Calculated properties

Formula; Space group; Method; Remark; Energy relative to the composition-weighted average of Sr5Ta4O15 and Sr5Sb4O15 in their P-3m1 forms [meV per atom]
Sr5TaSb3O15; P3m1; r²SCAN; doubtful: the cell and its end members may not have kept one structure; -4.697